Computed values

RPBE//rev-vdW-DF2 run on SiH₃ on Si-terminated IrSi(011) (cell axes b < a < c) pre-covered with 5.1 F/nm², A = 1.57 nm² (remark: the same calculation in rev-vdW-DF2 missed its lab check on clean surfaces) finished: ΔE_form (ref. SiH₄(g) and H₂(g)) = -0.93 eV
HSE06 on r2SCAN geometries run on amorphous 1:3:6 indium-gallium-zinc oxide, In atom (bonded to 5 O; to 6 O without the defect; 2.21 Å from the defect) at an O vacancy (charge 0; the missing O was bonded to 1 In, 1 Ga and 2 Zn; nearest metals Zn at 1.6 Å, Zn at 1.7 Å, In at 2.2 Å, Ga at 2.4 Å and Zn at 2.8 Å) (remark: such values missed their lab check, which had only other elements; a learned potential made the glass) finished: ¹¹⁵In quadrupolar coupling constant C_Q = -292 MHz
harmonic transition-state theory on RPBE//rev-vdW-DF2 run on reaction Ru(chd)(CO)3* → Ru(CO)3* + chd* on Ru(0001) precovered with 3.8 CO per nm², 1.59 nm² cell, chd: 1,3-cyclohexadiene (remark: only an estimate, as no saddle converged; may be too fast, as any rise to the separated fragments isn't counted) finished: log10 of the forward rate coefficient in s⁻¹ at 200 °C = -11.0, log10 of the forward rate coefficient in s⁻¹ at 300 °C = -6.7, log10 of the forward rate coefficient in s⁻¹ at 400 °C = -3.7, decadic logarithm of the reactive sticking coefficient at 300 °C in the absence of blocking by the layer = -20.7
rev-vdW-DF2//r2SCAN+rVV10 run on hydroxylated α-Al₂O₃(0001) surface (15.3 bridging OH/nm²), etch step *Al + *OH + HF(g) + H2O(g) → *Al-F + H2O(g) + H2O(g) (HF turning OH into H2O, with H2O as the proton's relay), cell area 1.37 nm² (remark: not checked against measurements; a surface atom is also pulled from its site) finished: energy of reaction between the separated reactants and the separated products = 1.61 eV, E(adsorbed products) − E(separated reactants) = -0.13 eV
DFT (r2SCAN) run on cubic BN (F-43m) with Ge on 3.12% of the B sites (2.7×10²¹ cm⁻³), periodic array of neutral dopants, at the undoped r2SCAN lattice, no spin-orbit coupling (remark: the same calculation in HSE06 missed its lab check) finished: Fermi energy measured from the top of the valence band = 5.569 eV, conduction-electron optical mass m_opt = 0.449 mₑ, unscreened plasma frequency = 2.86 eV
rev-vdW-DF2//r2SCAN+rVV10 run on aniline adsorbed on Ge(110), with one H on each top Ge atom, molecularly adsorbed at 0.74 per nm² (remark: not checked against measurements) finished: E_ad (negative values indicate attraction to the surface) = -0.45 eV
BEEF-vdW on rescaled rev-vdW-DF2 geometries run on outward diffusion of S at the Al/Co-terminated CoAl(110) surface, 1.5 S atoms/nm², from its most stable site 2.15 to 4.3 Å deep to that on the surface (remark: not checked against measurements; magnetic, but relaxed without spin; metastable, as a structure with a displaced host atom lies lower; the saddle leads to a state with a displaced host atom; not the effective barrier, as the route passes a lower minimum that would trap the atom) finished: saddle-point energy relative to the initial site, ZPE not included = 1.26 eV
r2SCAN+rVV10 run on AlN(10-10), with one OH on each top Al and one H on each top N, after replacing 2.2 OH per nm² by Br, reaction OH(surface) + 1/2 Br2(g) → Br(surface) + 1/2 O2(g) + 1/2 H2(g), 0.93 nm² cell (remark: not checked against measurements; the starting surface has a lower form) finished: cumulative average reaction energy up to this coverage, starting from zero = 1.82 eV
LAK on r2SCAN geometries run on amorphous InGaZnO4 of low density (5.24 g/cm³), metal atom (of those within 4 Å) whose 1s level changes most at an O vacancy (charge +2) (remark: such values missed their lab check; a learned potential made the glass; some sites aren't minima in HSE06; most sites include a lasting rearrangement of the glass) finished: mean absolute ⁶⁷Zn NQCC (C_Q) across 21 sites where that atom is Zn = 41.6 MHz, smallest absolute ⁶⁷Zn quadrupole coupling constant C_Q among 21 sites occupied by Zn = 13.6 MHz, highest absolute value of C_Q(⁶⁷Zn) across 21 Zn-occupied sites = 58.5 MHz, 1σ spread in the magnitude of C_Q(⁶⁷Zn) across 21 Zn sites = 14.4 MHz, site-averaged ⁶⁷Zn quadrupolar coupling magnitude abs(C_Q) over 12 sites bonded to 3 O = 51.9 MHz
r2SCAN+rVV10 on rev-vdW-DF2 geometries run on bare rutile TiO2(110), ordered monolayer of the carboxylic acid C7H6O2 (R-COOH → RCOO* + H*, R = phenyl, H* on a surface anion) (remark: not checked against measurements; sensitive to the slab's thickness; a small difference, which magnifies errors; at one density or more, not every molecule is bonded to the surface; at one density or more, protons moved, so the layer isn't quite the equation's product) finished: grafting energy per additional molecule between grafting densities of 3.49 and 5.23 nm⁻² (negative = favourable) = -1.3 eV
r2SCAN on r2SCAN+rVV10 geometries run on a free-standing (01-11) film of 6 cation layers cut from hexagonal (P-3m1) La2O3, indexed on a 3.9 × 3.9 × 6.1 Å cell, 2×1 cell, with 3 HF taken up on each face per 55 Å² cell (remark: not checked against measurements; sensitive to the arrangement of H) finished: abs. face-to-face vacuum-level offset = 0.01 eV
rev-vdW-DF2 run on bond cleavage in adsorbed SiFI₂ yielding SiI₂* + F* on the Mo/Si termination of tetragonal MoSi₂(110) (remark: this method missed its lab check) finished: energy barrier for the surface reaction from the adsorbed initial state = 1.46 eV
optB88-vdW//rev-vdW-DF2 run on reaction CO* → C* + O* on Mo(110) precovered with 2.3 acac per nm², 1.75 nm² cell, acac: acetylacetonate (remark: the same calculation in rev-vdW-DF2 missed its lab check on clean surfaces' barriers; the layer has a lower arrangement that the search missed) finished: energy barrier for the surface reaction from the adsorbed initial state = 0.70 eV, E_a of the reverse step, with the products adsorbed apart as the reference = 2.45 eV
r2SCAN-D4//ωB97X-D3(BJ) run on product adduct in the gas-phase ligand-exchange reaction of InF₃ with BCl₃ to give InClF₂ and BCl₂F, spin multiplicity 1 (remark: not checked against measurements) finished: relative enthalpy ΔH at 298 K (isolated reactants taken as zero) = -194.1 kJ mol⁻¹
TASK run on an O vacancy with added N near the interface of amorphous Al2O3 on ZnO(11-20), 0.5 Å into the amorphous Al2O3 from interface 1 (remark: one site in one model; one charge is only metastable; the defect moves or rebonds away from this site; includes a wider rearrangement of the stack; the same calculation in HSE06 missed its lab check) finished: energy of the +5/+3 transition level relative to the valence-band edge of ZnO = -1.05 eV, energy of the +4/+3 transition level relative to the valence-band edge of ZnO = -2.18 eV
r2SCAN+rVV10 run on adsorbate-free Co (0001) facet, surface Co atom (bonded to 9 Co, and to Cl and Zr of the adsorbate; 0.1 Å above the adsorbate-free surface's top heavy atom; one of 2 alike) beside intact adsorbed ZrCl4, at a coverage of 1.19/nm² finished: shortest Co–Co bond = 2.46 angstrom, longest Co–Co bond length = 2.52 angstrom, distance from surface Co to the bonded Cl atom of the adsorbate = 2.49 angstrom, distance from surface Co to the bonded Zr atom of the adsorbate = 3.14 angstrom
DFT (PBEsol) run on an SnS-type monolayer of GeSe, at +2% biaxial strain, in a form that is relaxed from a start with the two planes slid opposite ways, and the metals close together between the chalcogens, on the polar form's lattice (remark: not checked against measurements; the gap closes, so it's sensitive to the k-mesh) finished: energy measured from that of the polar phase = 120.01 meV per 4-atom cell
hybrid DFT (HSE06) run on GaAl7N8 in Cm, Br on N's site, an ordered alloy, on the 4b site with 3 Al + 1 Ga neighbours at a mean 1.90 Å, with the pure elements as reservoirs (remark: a lower state may be missing; not checked against measurements) finished: ΔH_f (E_F = E_VBM + E_g/2) = 4.83 eV, preferred defect charge q with the electron chemical potential at mid-gap = 2 e, formation energy E_f of the defect with charge +2 for a Fermi level at the top of the valence band = -0.40 eV, formation energy E_f of the defect with charge 0 for a Fermi level at the top of the valence band = 8.42 eV
r2SCAN on r2SCAN+rVV10 geometries run on α-cristobalite SiO₂(101) with 4.9 Q³ silanols/nm², surface O atom (bonded to Si, and to Sb of the adsorbate; 0.4 Å below the adsorbate-free surface's top heavy atom) beside the adsorbed product of the step O-Sb(NMe2)2* + H2O → O-Sb(NMe2)(OH)* + HNMe2 (earlier: Sb(NMe2)3 binds at O-H and loses NMe2 as HNMe2), at a coverage of 0.61/nm² (remark: the product may have lower forms) finished: ground-state q_Bader(O) = -1.46 e
HSE06 + Boltzmann transport with a constant mean free path run on orthorhombic LuPdGe in Imm2, r2SCAN-relaxed structure, a < c < b (remark: not checked against measurements) finished: Δρ_⊥/ρ_0 (orbital, averaged over three axes, Bλ = 100 T·nm) = 3.7 %, Δρ_⊥/ρ_0 (orbital, averaged over three axes, Bλ = 1000 T·nm) = 100 %, longitudinal orbital magnetoresistance Δρ/ρ at Bℓ = 100 T nm, averaged over three axes = 1.4 %, longitudinal orbital magnetoresistance Δρ/ρ at Bℓ = 1000 T nm, averaged over three axes = 24 %
rev-vdW-DF2//r2SCAN+rVV10 run on hydroxylated monoclinic ZrO₂(1̄11), with 4.5 bridging OH per nm², reaction O-H* + Zr(MeCp)2Me(OMe) → O-Zr(MeCp)2Me* + MeOH (first ligand exchange), simulation cell of area 1.33 nm² (remark: r2SCAN+rVV10 missed its lab check on barriers; a higher saddle may lie on the way) finished: transition-state energy above the adsorbed reactants = 0.63 eV, ΔE_TS (vs. separated reactants) = -0.81 eV, reverse energy barrier from the product state before desorption = 0.18 eV, overall E_a (max. rise from any state to a later state, incl. desorption) = 0.71 eV
HISS run on Si vacancy plus 3 H atoms near the interface of HfSiO₄ on an Si(001) substrate, 3.1 Å deep in Si, interface 1, top HfSiO₄/Si(001) interface (remark: one site in one model; includes a wider rearrangement of the stack; the defect moves or rebonds away from this site; not checked against measurements) finished: passivation reaction energy referenced to molecular H₂ (E_F at Si mid-gap, negative = exothermic) = -0.96 eV
RPBE//rev-vdW-DF2 run on RuH₂(PF₃)₄(ads) → RuH₂(PF₃)₃(ads) + PF₃(ads) on RuAl(100) (Al termination, H precoverage 13.6 nm⁻²), A = 1.61 nm² (remark: an adsorbed state may be short-lived; it may split as it lands; only an estimate, as no saddle converged) finished: energy barrier for the surface reaction from the adsorbed initial state = 1.09 eV
LAK on r2SCAN geometries run on amorphous 2:3:1 indium-gallium-zinc oxide, O atom (bonded to 1 In and 2 Ga; 3.39 Å from the defect) at an O vacancy (charge 0; the missing O was bonded to 2 In, 1 Ga and 1 Zn; nearest metals In at 1.9 Å, Ga at 2.2 Å, Zn at 2.4 Å, In at 2.8 Å and Ga at 3.5 Å) (remark: such values missed their lab check; a learned potential made the glass) finished: ¹⁷O QCC (C_Q) = 5.62 MHz
ωB97M-V//r2SCAN+rVV10 run on aminated m-HfO₂(001) (3.8 bridging NH₂, 3.8 bridging OH per nm²) with adsorbed RuO₄, molecularly adsorbed at 0.95 per nm² (remark: not checked against measurements; the surface is metastable, as it has a lower form) finished: E_ad (negative values indicate attraction to the surface) = -0.52 eV
harmonic transition-state theory on rev-vdW-DF2 run on the reaction Rh(CH2CHCHCH2)(Cp)* + O* → Rh(Cp)* + CH2CHCHCH2O* on Rh(111) (remark: this method missed its lab check on barriers; an adsorbate's ring lies on the surface, and has nearly left its metal; DFT didn't follow the whole path) finished: log10 of the forward rate constant in s⁻¹ at 200 °C, per site at unit coverages = -9.6, log10 of the forward rate constant in s⁻¹ at 300 °C, per site at unit coverages = -5.8, log10 of the forward rate constant in s⁻¹ at 400 °C, per site at unit coverages = -3.1
BEEF-vdW on rev-vdW-DF2 geometries run on bare (101̄0)-oriented GaN surface, ordered monolayer of the carboxylic acid C8H8O2 (R-COOH → RCOO* + H*, R = benzyl, H* on a surface anion), grafting density 4.06 molecules/nm², 2 per simulation cell (remark: this kind of calculation missed its lab check; such changes were mostly too negative) finished: Φ_coated − Φ_uncoated (step in E_vac at zero band bending) = -0.67 eV
HSE06 on r2SCAN geometries run on amorphous Ga₂O₃ (a-Ga₂O₃), O atom (bonded to 3 Ga; 3.07 Å from the defect) at an O vacancy holding one H (charge +1; as H on metal; the missing O was bonded to 3 Ga; nearest metals Ga at 1.9 Å, Ga at 1.9 Å, Ga at 2.2 Å, Ga at 3.2 Å and Ga at 3.4 Å) (remark: such values missed their lab check; a learned potential made the glass) finished: ¹⁷O QCC (C_Q) = 5.01 MHz
PBE0-D3(BJ)//ωB97X-D3(BJ) run on intermediate along the ZrF₄ + SiHCl₃ → Zr(SiCl₃)F₃ + HF silylation pathway in the gas phase, on the singlet surface, old Zr-F bond retained and new H-F bond formed, other reacting bonds absent (remark: not checked against measurements) finished: relative enthalpy ΔH at 298 K (isolated reactants taken as zero) = 165.8 kJ mol⁻¹
PBEsol ΔSCF on HSE06 geometries run on amorphous ZrO₂ on an amorphous Al₂O₃ substrate, O atom (bonded to 3 Zr at 2.01 to 2.17 Å; 2.4 Å from the defect's centre; 1.5 Å into the amorphous ZrO2 from the interface) at an O vacancy (charge -1; spin moment 1 μB; 0.1 Å into the amorphous Al2O3 from the interface) in a stack (remark: atoms' shifts narrowly missed their lab check; one small model of the interface) finished: initial-state contribution to the O 1s core-level shift relative to the mean line position inside defect-free amorphous ZrO₂ = -0.43 eV, O 1s binding energy shift arising from final-state effects, relative to the average line inside the amorphous ZrO₂ in the absence of the defect = -0.05 eV
rev-vdW-DF2 with HSE06 band edges run on luzonite-type Ga₃AlAs₄, F replacing As (F(As)), ordered compound, μ_i set to the pure elements (remark: not checked against measurements) finished: ΔH_f (E_F = E_VBM + E_g/2) = -1.63 eV, preferred defect charge q with the electron chemical potential at mid-gap = 0.00 e
G0W0@ωB97X-D3(BJ)//ωB97X-D3(BJ) run on gaseous SiEt(OMe), name: ethyl(methoxo)silicon finished: E_B of occupied level 1 (numbered from the HOMO, degenerate levels grouped) = 8.4 eV, E_B of occupied level 2 (numbered from the HOMO, degenerate levels grouped) = 11.5 eV, E_B of occupied level 3 (numbered from the HOMO, degenerate levels grouped) = 11.6 eV, E_B of occupied level 4 (numbered from the HOMO, degenerate levels grouped) = 12.5 eV, E_B of occupied level 5 (numbered from the HOMO, degenerate levels grouped) = 12.6 eV, E_B of occupied level 6 (numbered from the HOMO, degenerate levels grouped) = 13.5 eV